Ga4Ge3O12 (No. 62) / HSE06 / computed E_g^dir: 4.13 eV / computed E_g (with SOC): 3.99 eV / mass density: 5.20 g/cm3 / formation energy with respect to competing phases: 117 meV/atom